1. lead metagermanate (space group Pm-3m, No. 221), +1% axial strain in the [001] direction: PBEsol+D3 energy relative to the unstrained cell 0.738 meV/atom, uniaxial stress, positive in tension 2.241 GPa
2. In4NPAs2 (space group R3m), -4.5% uniaxial strain along [0001]: MACE-MPA-0 (machine-learned potential) energy relative to the unstrained cell 15.54 meV/atom, uniaxial stress, positive in tension -4.321 GPa
3. CsCl-type HgLa (space group Pm-3m, No. 221), under biaxial strain of +3% in the (001) plane: PBEsol+SOC (remark: doubtful) energy relative to the unstrained cell 5.188 meV/atom
4. Ge2As2Te5 (space group P-3m1, No. 164), (0001) in-plane biaxial strain of +4.5%, no out-of-plane cell relaxation: rev-vdW-DF2 energy relative to the unstrained cell 36.42 meV/atom, mean in-plane stress, positive in tension 4.222 GPa
5. Al2Te3 (space group R3), +1.5% shear strain between [1-100] and [0001]: PBE energy relative to the unstrained cell 0.241 meV/atom, shear stress 0.161 GPa
6. Pt6Ge2Si (space group P-62m, No. 189), -1% axial strain in the [1-100] direction: SevenNet-0 (machine-learned potential) energy relative to the unstrained cell -13.26 meV/atom, uniaxial stress, positive in tension 2.964 GPa
7. Sn5O6 (space group P21/c), +1% uniaxial strain along [001]: PBE+D3(BJ) energy relative to the unstrained cell 0.320 meV/atom, uniaxial stress, positive in tension 0.679 GPa
8. GaAlSb2 (space group Cm), +3% uniaxial strain along [010], other dimensions held: PBE energy relative to the unstrained cell 6.873 meV/atom, uniaxial stress, positive in tension 2.534 GPa
9. SnCuAg2 (space group Pmm2, No. 25), under biaxial strain of -2% in the (001) plane: MACE-MPA-0 (machine-learned potential) energy relative to the unstrained cell 3.910 meV/atom, mean in-plane stress, positive in tension -1.773 GPa
10. Cd3STe2 (space group I-4m2, No. 119), (100) in-plane biaxial strain of +2%, no out-of-plane cell relaxation: Stillinger-Weber (force field) energy relative to the unstrained cell 8.421 meV/atom, mean in-plane stress, positive in tension 2.122 GPa
11. NbHf3O8 (space group I-42m, No. 121), -1.5% axial strain in the [001] direction: PBEsol energy relative to the unstrained cell 2.398 meV/atom, uniaxial stress, positive in tension -5.020 GPa
12. Li3Cd (space group Fm-3m), -0.75% uniaxial strain along [111]: PET-OMAD-S (machine-learned potential) energy relative to the unstrained cell 0.156 meV/atom, uniaxial stress, positive in tension -0.364 GPa